ordered In0.125Al0.875 (P4/mmm, tetragonal) was studied in DFT (r2SCAN), where its cell volume per atom equals 17.2 Å³ per atom.
TiTaNb2Co4 (Amm2) was studied in DFT (PBEsol), where its cell volume per atom equals 13.4 Å³ per atom.